| crystal | theory | first reactant's reacting Sc–Br bond length [angstrom] | Mayer bond order of the first reactant's reacting scandium–bromine bond | atomic charge of Sc in the first reactant from Hirshfeld population analysis [e] | R_H–N (reacting bond in reactant 2) [angstrom] | H-N Mayer BO (reacting bond, reactant 2) |
|---|---|---|---|---|---|---|
| gas-phase proton-transfer reaction Sc(NH$_2$)Br$_2$ + NH$_3$ → Sc(NH$_2$)$_2$Br + HBr | ωB97X-D3(BJ) | 2.45 | 1.02 | 0.66 | 1.01 | 1.00 |